Calculated properties

DFT-r2SCAN predicts that a (110) slab of ScFeAl2 [No. 123] (d_slab = 8.3 Å) has a density of states within about 0.2 eV of the Fermi energy of 0.653 states/eV per atom, a DOS spin polarization near E_F of -9.88 % and a largest local magnetic moment (spin contribution) of 2.546 μ_B. DFT-HSE06 predicts that a (100)-cut slab of MoCo2Pt (thickness ≈ 7 Å, Rh substituted for the outermost Co) (remark: doubtful) has an E_vac − E_F of 4.98 eV. DFT-PBEsol predicts that a (100) slab of ordered ZnS0.8Te0.2 [No. 82] (d_slab = 4.3 Å) has an EA of 3.93 eV. DFT-PBEsol predicts that a substitutional bismuth impurity at the zinc site in ZnN6 [No. 5] (1 of 6 replaced) has a total spin magnetic moment of the cell of 1 μ_B and a largest local magnetic moment (spin contribution) of 0.213 μ_B. AM05 predicts that a neutral arsenic-on-antimony antisite (site 2 of 2) in B4PAsSb2 [No. 160] (32-atom simulation cell) has a calculated largest gap near E_F of 0.574 eV and a calculated highest occupied to lowest unoccupied eigenvalue gap of 0.574 eV. r²SCAN+D3(BJ) gives a substitutional bismuth impurity at the molybdenum site (site 1 of 2) in TaWMo2Se8 [No. 8] (1 of 4 replaced) a unit cell dimension a of 26.17 Å, a b of 3.446 Å, a c lattice constant of 5.988 Å, an average distance from the dopant site to its 6 nearest neighbors of 2.757 Å and a relative variation of the volume per atom of 5.210 %. TM gives Mg3Y3ZnSi2 [No. 189] a density of states within about 0.4 eV of the Fermi energy of 0.446 states/eV per atom. MACE-MPA-0 (machine-learned potential) predicts that Ru2Co3Ni2 [No. 8] (remark: without LO-TO splitting) has a highest-frequency Γ mode without LO–TO splitting of 214 cm⁻¹. DFT-HSE06 gives a (101) slab of YNi2Cu4 [No. 139] (d_slab = 7.6 Å) a density of states within about 0.2 eV of the Fermi energy of 0.394 states/eV per atom. SOGGA11 predicts that Ca6SeTe2S3 [No. 5] has a ΔH_f of -1.83 eV per atom. DFT-HSE06 predicts that a (010) slab of Ti4CoAl3 [No. 8] (d_slab = 6.0 Å) has a calculated band gap E_g of 0.00 eV. optPBE-vdW gives the (10-10) surface of TiPd2In [P63/mmc] (3.8 Å film) (remark: doubtful: it includes the strain energy of another functional's geometry) an E_surf of 1.58 J m⁻². DFT-r2SCAN gives cobalt phosphosulfide [No. 31] a mean atomic volume of 13.5 Å3/atom. r²SCAN+rVV10 predicts that a neutral gallium vacancy (site 2 of 3) in InGa3PAs3 [No. 160] (32-atom simulation cell) has a calculated largest gap near E_F of 0.711 eV and a calculated highest occupied to lowest unoccupied eigenvalue gap of 0.000 eV. DFT-HSE06 predicts that Ge substituting for As (site 1 of 3) in Ga8PAs7 [R3] (1 in 14) has a calculated highest occupied to lowest unoccupied eigenvalue gap of 0.000 eV. DFT-r2SCAN predicts that a neutral nitrogen-on-carbon antisite in cobalt carbodiimide [No. 194] (32-atom simulation cell) has a mean outward displacement of first-shell atoms from the defect site of -0.002 Å and a maximum host-atom displacement Δr_max of 0.086 Å.